Simulation summary

With transition-state theory on r²SCAN+rVV10, we obtain for the reaction O-H* + BCl3 → O-BCl2* + HCl on amorphous SiO2 film surface with an areal OH density of 4.1/nm² (surface cell area 1.45 nm², p = 10 Pa) (remark: this method missed its lab check on sticking probabilities; one patch of a glass that a learned potential made; the slab has a lower form) a Arrhenius activation energy of the reaction from the adsorbed state (250 °C) of 0.26 eV, a log10 of the prefactor of the reaction from the adsorbed state in s⁻¹ (250 °C) of 13.0, a log10 of the rate constant of the reaction from the adsorbed state in s⁻¹ (250 °C) of 10.5, a log10 of the reverse rate constant in s⁻¹ (250 °C) of 8.6 and a log10 of the reaction probability per collision (250 °C) of -0.1.